DFT results

Formula	System	Theory	Remark	E_HOMO of the slab's top half (vs. vacuum level) [eV]	Lowest unoccupied state in the upper half of the slab, referenced to the vacuum level [eV]
initially bare Si(111), with adatoms and rest atoms (2×2), after adsorbing 5.9 HF per nm²	1.53 nm² cell	r2SCAN+rVV10	a rebuilt layer, which a real surface needn't reach; this method missed its lab check on level shifts	-5.77	-4.47
α-cristobalite SiO2(101) surface, reconstructed and NH2-decorated, after 2.5 HCl/nm² have adsorbed	1.63 nm² supercell	r2SCAN+rVV10	the surface is metastable, as it has a lower form	-6.33	-1.25
Cl-terminated Ge(100)-(2×1) (one Cl on each dimer atom) after adsorption of 0.8 O per nm²	1.28 nm² supercell	HSE06//r2SCAN+rVV10	a rebuilt layer, which a real surface needn't reach; r2SCAN+rVV10 missed its lab check on level shifts	-6.70	-4.95